{"compound": "monoclinic Al8Mo3", "space_group": "C2/m", "system": "additional atom of molybdenum, on the Al sublattice, displacing the host Al, monoclinic cell with β = 101°", "method": "PBEsol + dilute-defect thermodynamics", "remark": "not checked against measurements", "effective E_f of the defect in stoichiometric material at low T [eV]": 5.45}
{"compound": "cubic Al2Lu", "space_group": "Fd-3m", "system": "additional atom of lutetium, in an Al site, the original Al pushed off it", "method": "PBEsol + dilute-defect thermodynamics", "remark": "not checked against measurements; may not be converged with the cell's size", "effective E_f of the defect in stoichiometric material at low T [eV]": 4.66}
{"compound": "TiSi", "space_group": "Pnma", "system": "added Ti atom, having taken the site of one Si, which it pushed off", "method": "RPBE + dilute-defect thermodynamics", "remark": "not checked against measurements; it's magnetic in only some functionals", "effective E_f of the defect in stoichiometric material at low T [eV]": 5.54}
{"compound": "cubic Al3Lu", "space_group": "Pm-3m", "system": "additional atom of lutetium, in an Al site, the original Al pushed off it", "method": "RPBE + dilute-defect thermodynamics", "remark": "not checked against measurements", "effective E_f of the defect in stoichiometric material at low T [eV]": 3.32}